Computed values

crystal	system	theory	remark	spin-only total magnetic moment of the supercell, charge state +2 [Bohr magnetons]
O vacancy with added H and OH near the interface of SiO2 on the polar faces of 4H-SiC	0.9 Å into the amorphous SiO2 from interface 1, the Si face (0001) of 4H-SiC against SiO2	HSE06	one site in one model	0.00